Simulation summary

At the r2SCAN level, Cs3AuF6 [P-1] (at 4 GPa) shows a volume per atom of 20.2 Å³/atom. At the PBEsol level, tetragonal HfCdZn [P4/nmm, tetragonal] (on the lattice of HfAgZn) shows an out-of-plane (c-axis) ρλ product of 20.27 10⁻¹⁶ Ω m². According to HSE06, cubic PdAg₇ [Fm3̄m, cubic] has a volume per atom of 17.3 Å³/atom. At the HSE06 level, Zr5Al [Cmmm] shows an enthalpy of formation of -0.16 eV atom⁻¹. According to HSE06, MgSbSe2Br [C2/m] has a lattice parameter a of 13.33 Å, a b-axis length of 3.934 Å, a c of 10.26 Å, a volumetric mass density of 4.743 g/cc, a mean nearest-neighbour distance of 2.637 Å and a lattice angle β of the conventional cell of 90.06 deg. According to r2SCAN, InAlBP3 [P3m1] has a calculated E_g (direct) of 0.414 eV. At the r2SCAN level, TiCu2Al2 [I4/mmm] shows a density of states N(E) averaged over approximately E_F ± 0.2 eV of 0.337 states/eV per atom, a spin polarisation near the Fermi level of 19.84 % and a largest local magnetic moment (spin contribution) of 0.717 Bohr magnetons. At the HSE06 level, cubic TaV₃Pt₄Al₄ [P4̄3m, cubic] shows a calculated E_gap of 0.76 eV.